Compound	Space group	Method	Elastic constant C44 [GPa]	Poisson's ratio (Hill average)	Longitudinal speed of sound in a polycrystal [km/s]	Transverse speed of sound in a polycrystal [km/s]	Elastic Debye temperature [K]
Ag2MgSiTe4	I-4, #82	PET-MAD-S 1.6 (machine-learned potential)	19.45	0.350	3.466	1.666	177.1
Zr3In2Al intermetallic	P4/mmm, #123	PET-OMat-S (machine-learned potential)	74.92	0.290	4.749	2.583	309.8